surface reaction AlH(CH2CHCH2)_ads → Al(CH2CHCH2)_ads + H_ads on NiAl(110), Al/Ni termination by rev-vdW-DF2 -> transition-state Al–H bond length for the bond being broken 2.56 Å, magnitude of the imaginary vibrational wavenumber at the saddle point, slab kept rigid 318 cm^-1, net atomic Bader charges summed over the adsorbate in the transition state 0.45 e, ZPE correction to the forward barrier -0.05 eV
interstitial Rb in amorphous Al2O3, charge state +1, averaged over the lowest-energy site in each cell by r2SCAN (remark: a learned potential made the glass) -> QTAIM charge of Rb 0.82 e, net spin magnetization 0 Bohr magnetons
orthorhombic Ta3N5 (tantalum(V) nitride) [Cmcm], Hf atom occupying a Ta lattice site, substitutional on Wyckoff letter c (multiplicity 4), nitrogen coordination number 6, mean neighbour distance 2.08 Å by DD-RSH-CAM (remark: spin-orbit coupling matters here, and is left out; less sure for a partly filled d or f shell; this method missed its lab check) -> charge-state transition level (3+/−) referenced to the VBM 0.84 eV, charge-state transition level (3+/−) under the CBM 1.46 eV
the reaction CH3N(CH)CH3* → CH3N(C)CH3* + H* on Cu(111) by RPBE//rev-vdW-DF2 (remark: not checked against measurements) -> ΔE_r (each adsorbed species calculated separately) 0.00 eV